First-principles data

According to DFT-LDA, ZnTiF6 in P-31c has a harmonic mean of the directional hole effective masses of 3.323 m0, a G_VRH of 36.50 GPa, an aggregate Young's modulus Y (VRH) of 94.92 GPa, a stiffness matrix element C11 of 112.5 GPa and a stiffness matrix element C12 of 53.69 GPa.
At the DFT-LDA level, orthorhombic BaNiO2 in Cmcm ((100)-plane biaxial strain: +0.8%) (remark: doubtful: the gap is so narrow that the bands may be inverted) shows a harmonic mean of the directional hole effective masses of 1.366 m0.
According to rev-vdW-DF2, monoclinic CdI3 in C2 ((100)-plane biaxial strain: +2.4%) has a harmonic mean of the directional hole effective masses of 1.616 m0 and a median ħω of optical transitions of 4.502 eV.
At the r²SCAN+D3(BJ) level, triclinic C10H6F6N2O2 in P-1 (remark: doubtful) shows a harmonic mean of the directional hole effective masses of 6.496 m0.